Calculated properties

Task: estimate the r2SCAN Berry phase and orbital centroids result for hexagonal BN with the boron atoms at (0,-1), (0,0) and (1,0) and the nitrogen atoms at (-1,-2), (0,-1) and (0,-2) replaced by carbon.
Answer: Stark dipole Δμ 14.1 D